With r2SCAN meta-GGA, we obtain for cleavage on the (10-10) plane of ZnS (space group P63mc) (wurtzite structure, cut between atomic planes 2.20 Å apart, with Zn and S outermost on both sides) a decohesion stress at 1.4 Å opening without atomic relaxation of 5.51 GPa, a decohesion stress at 1.9 Å opening without atomic relaxation of 2.79 GPa, a decohesion stress at 2.6 Å opening without atomic relaxation of 1.08 GPa and a decohesion stress at 3.6 Å opening without atomic relaxation of 0.24 GPa.